{"compound": "Ni (nickel)", "method": "PBEsol", "net magnetic moment μ [μB/atom]": 0.60, "lab value": "saturation moment per atom = 0.6 μB (fcc)"}